DFT results

Formula & Space group & Case & Functional & Remark & Ballistic conductance per width G/W at -0.2 eV relative to the Fermi level [G₀/nm] & Ballistic conductance per width G/W at -0.1 eV relative to the Fermi level [G₀/nm] & Ballistic conductance per width G/W at +0.1 eV relative to the Fermi level [G₀/nm] & Ballistic conductance per width G/W at +0.2 eV relative to the Fermi level [G₀/nm] \\
\hline
RuAl & Pm-3m & free-standing 3.13 nm thick (100) film, 21 atomic layers, both faces Al-terminated, 300 K, current along [011] & PBEsol on rescaled r2SCAN geometries & not checked against measurements & 54.4 & 50.8 & 41.0 & 35.2 \\